formula & symmetry & case & functional & remark & net spin magnetisation per cell [Bohr magnetons] \\
\hline
C3Se2Cl4 & P21/m & neutral C vacancy (next to 2 C), 36-atom cell & r2SCAN+D3(BJ) & doubtful & 0.000 \\